We ran LC-ωPBE-D3(BJ)/SMD//B3LYP-D4 on water-induced Si–Si bond scission in the Si(OH)3-SiH2F cluster model of silicon in aqueous solution (associative reaction in pure water with 3 more waters included explicitly) (remark: this method missed its lab check; the change with temperature is unreliable) and found that its log10 of the pseudo-first-order Eyring rate constant per bond in s⁻¹ at 80 °C in pure water is -5.4 and its log10 of the pseudo-first-order Eyring rate constant per bond in s⁻¹ at 160 °C in pure water is -3.8.
We ran DLPNO-CCSD(T)/CBS//B3LYP-D4 plus ωB97M-V/SMD solvation on the aqueous cleavage of the Si-O bond of SiF3-OSiH3 (a cluster model of SiO2) by OH⁻ (4 further explicit waters, etchant at 1 mol/L, associative path) (remark: this method missed its lab check; the change with temperature is unreliable) and found that its log10 of the per-bond transition state theory rate in s⁻¹ at 80 °C in 1 M etchant is 1.1.